Simulation summary

[DFT-PBEsol] AgMnSnSe4 (Imma), neutral Se vacancy (next to 1 Ag, 1 Mn and 2 Sn), 28-atom cell: mean density of states in a window of roughly ±0.4 eV centred on E_F = 0.412 states/eV per atom, spin polarization near the Fermi level = 2.83 %, total spin magnetic moment of the cell = 11.63 Bohr magnetons, maximum spin magnetic moment on a single atom = 3.580 Bohr magnetons
[hybrid DFT (HSE06)] Y5ZrSb6 (C2/m), neutral Sb vacancy (site 2 of 2), 36-atom cell, from the pure elements (remark: doubtful: it includes the strain energy of another functional's geometry): formation energy = 3.58 eV
[DFT-PBEsol] FeRbS2(001) surface (C2/c), 4.8 Å thick film: surface formation energy = 0.56 J/m^2
[r²SCAN+D3(BJ)] Ga2Te5 (Cmc21), 2D sheet, 1 ML: electron affinity χ = 3.99 eV
[DFT (r2SCAN)] InZnRhSr (R3m), neutral In_Zn, 32-atom host supercell (remark: doubtful: the average over energy may be far from the value at the Fermi level itself, and can even change the other way): mean density of states in a window of roughly ±0.4 eV centred on E_F = 0.521 states/eV per atom
[GW (G0W0@r²SCAN)] Ge3SeTe2(11-20) surface (P3m1), 6.1 Å thick film: computed minimum direct band gap = 1.645 eV
[GW (G0W0@r²SCAN)] Ga2AsSb (I-42d), (110) surface, 6.3 Å film: computed bandgap = 1.04 eV [experiment: bulk GaAs0.5Sb0.5 (alloy, F-43m): band gap 0.81 eV]
[DFT (r2SCAN)] Zr3PtN (Cmcm), neutral N vacancy, 30-atom cell: mean density of states in a window of roughly ±0.4 eV centred on E_F = 0.571 states/eV per atom
[DFT (r2SCAN)] AgPd5(010) surface (Cmmm), 5.9 Å thick film: surface formation energy = 1.71 J/m^2
[r²SCAN+rVV10] Si2GeSn (R-3m), Co_Si (next to 3 Ge and 1 Sn), 1 in every 16 substituted: mean density of states in a window of roughly ±0.4 eV centred on E_F = 0.151 states/eV per atom
[MS-PBEl] Te2As2S (R-3m), 2D sheet, 2 layers thick: directionally averaged hole effective mass (harmonic mean) = 0.252 mₑ
[DFT-PBEsol] LiMnIrO6 (P312) (remark: doubtful): C13 = 19.52 GPa, C33 = 60.83 GPa, C44 = 22.71 GPa, maximum spin magnetic moment on a single atom = 1.967 Bohr magnetons, Poisson's ratio (Hill) = 0.264, longitudinal wave speed c_L in a polycrystal = 4.395 km/s
[hybrid DFT (HSE06)] Ir4BaGe6(001) surface (I-42m), 4.5 Å thick film (remark: doubtful: it includes the strain energy of another functional's geometry): surface formation energy = 1.34 J/m^2
[HSEsol] Nb3Ti4 (P21/m), neutral Vac_Nb (site 1 of 3), 28-atom host supercell: mean density of states in a window of roughly ±0.4 eV centred on E_F = 1.012 states/eV per atom
[DFT (r2SCAN)] Sn3GeSi (Cm), neutral Ge_Sn (site 5 of 6), 30-atom host supercell: average outward movement of the atoms coordinating the defect site = -0.134 Å, maximum change in position of a host atom = 0.157 Å
[GAM] Cu3Pt(100) surface (I4/mmm), 5.6 Å thick film: workfunction = 4.59 eV
[rev-vdW-DF2] W4NbS10 (Cm), 2D sheet, 2 layers thick: mean density of states in a window of roughly ±0.2 eV centred on E_F = 0.256 states/eV per atom
[DFT (r2SCAN)] Co2RhNb2(100) surface (P4/mbm), 10.1 Å thick film: workfunction = 4.08 eV
[SOGGA11] Sc4O5 (I4/m): mean density of states in a window of roughly ±0.4 eV centred on E_F = 0.310 states/eV per atom
[EAM (force field)] Ag4Au3Mg2(001) surface (C2/m), 8.1 Å thick film: surface formation energy = 1.46 J/m^2
[DFT-PBEsol] BiSr4P2 (I-42d), Sn_Bi, 12.5% Sn doping: mean density of states in a window of roughly ±0.4 eV centred on E_F = 0.693 states/eV per atom
[DFT-PBEsol] Co3Ir3MoNb (Amm2): V/N = 13.1 Å³ per atom
[OFR2] NiAs-type PdTe, neutral Vac_Pd, 32-atom host supercell: mean density of states in a window of roughly ±0.4 eV centred on E_F = 0.546 states/eV per atom
[DFT-PBEsol] CaSrNCl (R3m): compression modulus = 58 GPa